Computed values

- La2MnCo3As4 in P-4m2: SevenNet-0 (machine-learned potential) c44 38.49 GPa, Poisson's ratio (Hill) 0.347, longitudinal wave speed cL in a polycrystal 4.388 km s⁻¹, isotropic aggregate VS 2.124 km s⁻¹, elastic Debye temperature θD 274.9 K
- Y5Sc3Bi6As2 in R-3m: DFT (LDA) (remark: doubtful: it includes the strain energy of another functional's geometry) ΔEf -1.0 eV per atom
- CsInZnF6 in P312: PET-MAD-S 1.6+D3(BJ) (machine-learned potential) minimum optical phonon frequency ω_min at the Γ point (imaginary modes negative) 64.73 1/cm
- Pt3Cu4 in #160: vdW-DF2 (remark: doubtful: it includes the strain energy of another functional's geometry) ΔEf 0.0 eV per atom
- MnFePtNi in #47, at 3 GPa: TPSS calculated bandgap 0.0 eV
- lanthanum indate in #221: PBEsol+D3 median energy of optical transitions 6.467 eV
- Sn2PtSe6 in #12, -2% biaxial strain in the (001) plane: hybrid DFT (HSE06) calculated bandgap 1.1 eV
- NbCoCu4 in #216: DFT-PBEsol incompressibility 199 GPa
- Be8HfZr3 in Fmmm: hybrid DFT (HSE06) density of states within about 0.4 eV of the Fermi energy 0.475 states/eV per atom
- RuAsSe in #4, +3% biaxial strain in the (001) plane: hybrid DFT (HSE06) unit-cell edge length a 6.241 angstrom, lattice parameter b 6.238 angstrom, lattice constant c 6.107 angstrom, mass per unit volume 7.793 g cm⁻³, mean nearest-neighbour (NN) spacing 2.441 angstrom, shortest Se–neighbor distance in the first coordination shell 2.413 angstrom [experiment: unstrained RuAsSe (arsenopyrite type, P21/c): density = 8.11 g/cm³ (298 K, X-ray density)]
- Ba2SrCdTe4 in #10: DFT (r2SCAN) hole effective mass mh* harmonically averaged over directions 0.379 m_e, polycrystalline shear modulus in the Voigt-Reuss-Hill approximation 14.62 GPa, Young's modulus E in the Hill approximation 38.44 GPa, Poisson's ratio (Hill) 0.315, longitudinal wave speed cL in a polycrystal 3.186 km s⁻¹
- TiCo2NiSi5 in P3m1, +1.6% uniaxial strain along [11-20]: DFT-PBEsol density of states within about 0.2 eV of the Fermi energy 0.413 states/eV per atom, elastic strain energy 2.094 meV per atom, uniaxial normal stress (compression negative) 3.291 GPa
- La7YO12 in #6, at 3 GPa: DFT-PBEsol volume 15 Å3/atom
- SrZrSeO6 in #149: RPA@r2SCAN ΔEf -2.3 eV per atom
- cubic Laves phase uranium dialuminide, +0.8% uniaxial strain along [001]: DFT (r2SCAN) (remark: doubtful) volume 19 Å3/atom
- Li2Nb2Se3S in #156: DFT (LDA) conduction-band effective mass 0.51 m_e